Simulation summary

[transition-state theory on RPBE with r²SCAN+rVV10's prefactor] isolated Cu adatom on Cu(111) with 0.25 ML of Zn substituted into the surface layer (remark: not checked against measurements; the added element's arrangement is assumed): hop frequency per pathway in the easiest direction at 25 °C = 1.4e+09 s⁻¹, hop frequency per pathway in the easiest direction at 100 °C = 6e+09 s⁻¹, hop frequency per pathway in the easiest direction at 250 °C = 3.1e+10 s⁻¹, hop frequency per pathway in the easiest direction at 400 °C = 7.9e+10 s⁻¹
[ωB97M-V//ωB97X-D3(BJ)] gaseous CH3OCH2CH2OCH2 (remark: not checked against measurements): adiabatic electron affinity (EA_a) = 0.12 eV
[DFT (LDA)] TiO2 in the rutile structure with Mg on 1 of the Ti sites and F on 2 of the O sites in 8 formula units, lowest arrangement found, stress-free, space group C2/m, the ideal rutile cell's axes a ≤ b, single domain at 0 K and fixed strain (remark: the same calculation in r2SCAN+rVV10 missed its lab check; undoped rutile TiO2 comes out much too soft): large-signal permittivity along b over ±1 MV/cm = 85.9, field-induced polarization along b at 1 MV/cm = 7.52 μC cm⁻², charged energy density for a b-axis field of 1 MV/cm = 3.58 J/cm³
[ωB97M-V//ωB97X-D3(BJ)] gaseous FeCl(CO), name: carbonylchloroiron: multiplicity of the electronic ground state = 4
[DD-r²SCAN] hexagonal La2O3, Mn at the La position, net magnetization 3 μB (q = +1), 4 μB (q = 0), metastable geometry for q = 0 (remark: one charge is never the lowest (negative U); such values missed their lab check): spectral width of the emission at T = 0 K (e⁻ capture, initial q = +1) = 0.64 eV
[DFT-PBEsol] Ba2ZrO4 in the Ruddlesden-Popper structure, (001) film, +2% epitaxial strain, P42/ncm phase, ideal RP cell axes, a ≤ b (remark: not checked against measurements): a-axis lattice constant = 4.259 Å, cell parameter along the b axis = 4.259 Å, cell length c = 13.119 Å, cell volume divided by the number of formula units = 118.96 Å^3, average M–X–M angle between connected octahedra = 175.3 °
[RPBE//rev-vdW-DF2] the reaction CH3NH2* → CH3* + NH2* on Al-terminated Al3Ti(110): activation barrier relative to the adsorbed reactant = 1.88 eV, transition-state energy relative to the gas-phase reactant = 1.30 eV
[r²SCAN+rVV10] •C≡Si_3 centre near the polar-face 4H-SiC/SiO2 interface, 0.8 Å into the 4H-SiC from interface 2, the C face, (000-1), of 4H-SiC against SiO2, total charge 0, reaction: C-H + H2O → C-OH + H2 (remark: one path at one site in one model; the reactants have a lower arrangement; not checked against measurements): relative energy of the initial configuration (zero: neutral passivated defect alone + gaseous H2O) = -0.29 eV
[DFT (LDA)] NaCl-type MgO with 4 Be substituted for Mg per 16 formula units, one quasi-random cell, (111) film at -1% biaxial strain, space group P1, pseudocubic axes a ≤ b ≤ c, single domain at 0 K and fixed strain (remark: the same calculation in r2SCAN+rVV10 missed its lab check; for one orientation of the dopants; r2SCAN+rVV10 misses the rise in permittivity seen in real (Be,Mg)O films): lowest principal static dielectric constant = 8.56, middle principal value of the diagonalised static permittivity tensor = 8.90, largest eigenvalue of the static dielectric tensor = 11.8
[a mean-field microkinetic model on r²SCAN+rVV10//rev-vdW-DF2 (worse than guessing on published processes)] thermal ALD of TiAl on Al-terminated γ-TiAl(110) from TiCpCl3, then AlI3, then H2, doses: 10 Pa for 2 s then 100 Pa for 10 s then 100 Pa for 10 s, with 5 s purges (remark: this model missed its lab check; the model has no sink for the precursor's carbon, so any that stays limits growth; saturation is unsure, as dense layers rebuild the surface; the slab's lower magnetic state isn't used; etching, with solid TiC favoured; that may be false, as this functional puts deposition too far uphill): net growth per cycle of aluminum at a deposition temperature of 400 °C = -0.60 atoms/nm², net growth per cycle of titanium at a deposition temperature of 400 °C = -0.60 atoms/nm²
[RPBE ΔSCF on r²SCAN+rVV10 geometries] Mo(110)-(2×1) with 0.5 ML of O in threefold hollow sites, Ru atom (in O4Ru; bonded to 4 O, and to 2 Mo of the surface) of reacted RuO4 (split into O3Ru (on Mo) and O (on Mo)), 0.89 nm⁻² coverage (remark: not checked against measurements; other products may be lower; less sure for a transition metal in a compound): Ru 3d5/2 BE shift from Ru with 4 bonded O neighbors in RuO4 vapor (WF of the adsorbate-free surface added) = -9.13 eV
[r²SCAN+rVV10] rearranged F-containing amorphous SiO2 after adsorption of 1.4 HF/nm², 1.45 nm² surface cell (remark: a rebuilt layer, which a real surface needn't reach; one patch of a glass that a learned potential made): Q_Bader (mean) of added F bound to 1 Si = -0.86 e, mean F-Si bond distance for added F coordinated to 1 Si = 1.574 Å
[PBEsol + Boltzmann transport with a constant mean free path] TiP-type HfP, r²SCAN geometry (remark: the same calculation in r2SCAN missed its lab check): Hall carrier concentration nH at 295 K (from the magnitude of the mean RH) = 0.601 ×10²² cm⁻³, ratio of Hall mobility to mean free path (in nm) at 295 K = 3.92 cm2/V·s
[DFT-PBEsol] W in Im-3m, substitutional Cr on the W site at the 1/2⟨111⟩ screw dislocation, b = 1/2⟨111⟩, line direction ⟨111⟩, defect spacing of 8.2 Å along the line: distance between Cr and its closest neighboring atom at the core = 2.61 Å, Loewdin partial charge of the chromium atom at the dislocation core = 0.33 e, distance r from the core center, most stable site = 1.5 Å, ΔV/V (Voronoi) of its most favorable site in the clean core = 3.4 %
[a mean-field microkinetic model on optB88-vdW//rev-vdW-DF2 (worse than guessing on published processes)] thermal Ir ALD on Ir(111) with (EtCp)Ir(CHD) as the precursor and H2O2 as the co-reactant, doses: 10 Pa for 2 s then 100 Pa for 10 s, with 5 s purges, chd: 1,3-cyclohexadiene (remark: this model missed its lab check; the model has no sink for the precursor's carbon, so any that stays limits growth; self-limited growth): net growth per cycle of iridium at a deposition temperature of 300 °C = 1.2 atoms/nm²
[LAK on r²SCAN geometries] amorphous InGaZnO4, O atom (bonded to 2 In, 1 Ga and 1 Zn; 3.49 Å from the defect) at interstitial H (charge -1; as a hydroxyl; nearest metals Ga at 2.3 Å, Ga at 2.4 Å, Zn at 2.4 Å, In at 2.6 Å and Zn at 2.7 Å) (remark: such values missed their lab check; a learned potential made the glass; it may ionize in a larger cell; metals trap two of the electrons, and in HSE06 such forms are almost never as stable as charge +1; includes a lasting rearrangement of the glass): nuclear quadrupole coupling constant C_Q of ¹⁷O = -2.65 MHz
[r²SCAN+rVV10] Co(0001), with a full layer of H in fcc hollows, reaction aniline → NHPh* + H* (by N-H scission), 0.84 nm² cell: q_Bader of the reacting Co atom at the transition state = 0.58 e, q_Bader of the reacting N atom at the transition state = -1.08 e, q_Bader of the reacting H atom at the transition state = -0.08 e
[DFT-PBEsol] TiSi2 in Fddd, randomly distributed Ti vacancies, concentration 9% on the titanium sublattice, 2.9 per 100 sites overall: r.m.s. atomic displacement √⟨u²⟩ relative to the lattice sites = 0.06 Å, largest principal strain against the perfect crystal at equal volume (in any cell, uncertain by up to 2 points) = 0.3 %
[RPBE] pseudomorphic Pd overlayer on Cu(110) (remark: the same calculation in r2SCAN+rVV10 missed its lab check on wetting): binding energy per atom of the first monolayer relative to free atoms (positive = bound) = 3.26 eV, first-monolayer subsurface energy relative to the surface overlayer, per atom (negative if burial is favoured) = -0.07 eV
[r²SCAN+rVV10 on r²SCAN geometries] Si in Fd-3m, cleavage through a sheet of interstitial H in the (111) plane, 1.95 H per nm² or 1 per 4 primitive cells of the plane, neutral cell, cut between atomic planes 2.36 Å apart (remark: not checked against measurements; may be of another magnetic state; may depend on the slab's thickness; less certain, as the guest may lift the face's reconstruction): segregation energy per H atom from the bulk to the relaxed fracture surface (negative for an embrittler) = -2.45 eV, relative change in relaxed work of separation with respect to the pure crystal = -23.2 %, relaxed work of separation W_sep (both surfaces combined) = 2.53 J/m^2
[transition-state theory on r²SCAN+rVV10] Si27C18O45H54 supercell representing low-k OSG (SiCOH) with 2 terminal methyls per 3 Si, one H2 molecule, bottleneck of the migration path in one cell (ring of 13 Si, 13 O), centred 1.39 Å from the nearest unperturbed host atom, with a shortest contact of 2.20 Å between H and H (remark: not checked against measurements; the glass is a bond-switching model; uncertain by an order of magnitude or more; a real film may be far more permeable): log10 of that cell's dilute-gas permeability in mol/(m s Pa) at 25 °C = -15.5, log10 of that cell's dilute-gas permeability in mol/(m s Pa) at 200 °C = -14.1, log10 of that cell's dilute-gas permeability in mol/(m s Pa) at 400 °C = -13.4
[r²SCAN+rVV10 with HSE06 band edges] orthorhombic GeSe, N interstitial (remark: a lower state may be missing): (1+/1-) CTL above the VBM = 0.16 eV, (1+/1-) CTL below the CBM = 1.20 eV
[PBEsol ΔSCF on HSE06 geometries] amorphous Al2O3 on an amorphous InGaZn4O7 substrate, Zn atom (bonded to 3 O at 1.97 to 2.09 Å and 1 C at 2.04 Å; bonded to the added C; 3.8 Å into the amorphous InGaZn4O7 from the interface) at C on O's site with added H (charge 0; spin moment 1 μB; 1.4 Å into the amorphous InGaZn4O7 from the interface) in a stack (remark: atoms' shifts narrowly missed their lab check; one small model of the interface; includes a wider rearrangement of the stack; a lower structure may be missing): Zn 2p chemical shift due to initial-state effects, relative to the same atom in the defect-free system = 0.46 eV, Zn 2p ΔBE, final-state part (with defect minus without, same atom) = -0.38 eV
[PBE0-D3(BJ)//ωB97X-D3(BJ)] gas-phase dissociative electron attachment e⁻ + Ti(NH2)3(NMe2) → Ti(NH2)2(NMe2) + NH2⁻ (remark: not checked against measurements): thermochemical reaction threshold ΔE(0 K) = 3.03 eV
[r²SCAN on HSE06 geometries] monoclinic HfO2 in P21/c, interstitial C, charge +3, spin 1/2, about C1 symmetry, nucleus: O with 4 Hf at 2.10 to 2.29 Å, 2.44 Å from the atom with the most spin (remark: this charge is never the stable one; in a test radical the isotropic part was over 25% off the all-electron value): isotropic ¹⁷O HFCC = -24.9 MHz, ¹⁷O anisotropic HFCC A_aniso (A∥ = A_iso + 2A_aniso) = -6.93 MHz
[ωB97M-V//ωB97X-D3(BJ)] the gas-phase dissociation As(vinyl)⁻ → As⁻ + C2H3 (remark: not checked against measurements): ΔE_diss(0 K) = 3.11 eV
[one-shot HSE06 on r²SCAN+rVV10 orbitals and geometries] a free-standing (110) film of 5 cation layers cut from α-PbO2-type (Pbcn) SnO2, indexed on a 4.7 × 5.7 × 5.2 Å cell, bare (remark: not checked against measurements; a one-shot gap may be too wide; the k-mesh can miss a band edge): electron affinity averaged over both surfaces = 5.54 eV, calculated band gap (counting any surface states) = 2.77 eV
[r²SCAN on HSE06 geometries] zinc-blende SiGe, P at the Ge position next to the Si vacancy, an ordered alloy, charge 0, spin 1/2, about Cs symmetry, nucleus: Ge with 3 Si at 2.41 to 2.50 Å, 3.64 Å from the atom with the most spin, mean of 2 alike: Voronoi spin population of the atom = 0.031 electrons
[DFT-PBEsol] HfSi2 in Cmcm, Hf vacancy (remark: the same calculation in r2SCAN missed its lab check on diffusion in compounds): effective formation energy at 300 °C and exact stoichiometry = 0.83 eV
[r²SCAN with half a core hole] non-crystalline In–Ga–Zn oxide with [In]:[Ga]:[Zn] = 1:3:2, O atom (of those within 4 Å) whose 1s level changes most at an O vacancy (charge 0) (remark: such values missed their lab check; a learned potential made the glass): first-moment (centroid) shift ΔE of the O K-edge absorption versus the same atom in the defect-free host, mean for the 3 sites coordinated to 1 In and 2 Ga = -0.32 eV, shift of the centroid of the O K-edge absorption (relative to the same atom without the defect, mean over the 3 sites where it's bonded to 1 In, 2 Ga and 1 Zn) = -0.15 eV
[PBEsol (partly with r²SCAN force constants) + T-matrix and Boltzmann transport] α-Al2O3 in R-3c, Si at the Al position, charge state -1, free-carrier scattering neglected, defect concentration 1 × 10²⁰ cm⁻³, directionally averaged (remark: the same calculation in r2SCAN missed its lab check on dopants that give free carriers; the defect's scattering is probably a little low; rough, as a distortion around the defect is nearly unstable): 200 K lattice thermal conductivity = 33.5 W/m·K, 400 K lattice thermal conductivity = 18.0 W/m·K, 600 K lattice thermal conductivity = 12.7 W/m·K
[DFT-PBEsol] InAs in F-43m, under [100] uniaxial tensile stress: Cauchy stress at 30% tensile strain = 13.3 GPa, Cauchy stress at 32.5% tensile strain = 13.0 GPa